Calculated properties

Formula & Symmetry & Case & Theory & Magnetic moment [μB per atom] & observed \\
\hline
Ca4Co3Ir3Pb2 & R-3m & +2% biaxial strain in the (0001) plane & DFT-PBEsol & 0.27 & - \\
strontium vanadium aluminum sulfide (SrVAlS$_4$) & P4/nbm & - & DFT-PBEsol & 0.29 & - \\
rutile nickel difluoride & P4$_2$/mnm & - & PBEsol+SOC & 0.00 & - \\
L12 MnPt3 & Pm-3m & spins parallel & BEEF-vdW & 1.11 & MnPt3 (Cu3Au type, Pm-3m): saturation moment per atom = 1.03 μB (77 K) \\
BaSrRu2O6 & Imm2 & - & TASK & 0.44 & - \\
Fe$_2$Co$_2$In intermetallic & R$\bar{3}$m & - & DFT-PBEsol & 1.59 & - \\
ruthenium copper fluoride (RuCuF$_6$) & P$\bar{3}$1c & on the lattice of RuAgF6 & r2SCANh & 0.38 & - \\
calcium osmium bismuth oxide (Ca$_2$OsBiO$_6$) & R$\bar{3}$ & -3% biaxial strain in the (0001) plane & mBJ & 0.30 & - \\